Calculated properties

HSE06 predicts that a film, in (010) orientation, of AgAu2SrGe (thickness ≈ 9 Å, indexed as {100} in the underlying tetragonal cell, Sn substituted for the outermost Ge) has a work function of 3.65 eV.
PBEsol gives the (10-10) surface of Ba2Pd6GaAs (space group R-3m) (7.6 Å film) a work function of 3.39 eV.
BEEF-vdW predicts that a (11-20) slab of ScYSe2 (space group #160) (thickness t = 5.7 Å) has a work function of 3.41 eV.
MS-B86bl gives a (11-20) slab of PtMnGe (space group #187) (thickness t = 10.6 Å) a work function of 4.54 eV.
HSE06 predicts that a (100) film of WB (about 10 Å thick, with Mo for the outermost W) has a work function of 4.43 eV.
r²SCAN+rVV10 predicts that a (100) slab of nickel bismuthide (space group #63) (thickness t = 9.2 Å) has a work function of 4.48 eV.
N12 predicts that a (101) slab of Pt3Mg5 (space group #140) (thickness t = 9.4 Å) has a work function of 3.40 eV.
PBEsol predicts that a (010) slab of AgIrMoW (space group #25) (thickness t = 6.7 Å) has a work function of 5.04 eV.
PBEsol predicts that a (11-20) slab of ZnAu3 (space group #187) (thickness t = 8.7 Å) has a work function of 4.83 eV.
LDA gives a (001) slab of IrHf2 (space group #139) (thickness t = 5.2 Å) a work function of 3.89 eV.
HISS predicts that a (001) slab of LaCaSe2 (space group #141) (thickness t = 17.8 Å) (remark: doubtful) has a work function of 2.11 eV.
HSE06 gives a (100) slab of GaPd8Te2 (space group #2) (thickness t = 8.1 Å) (remark: doubtful: the cells may differ in a second way, such as a distortion that only some of them made, so their differences needn't come from the stated change) a work function of 4.86 eV.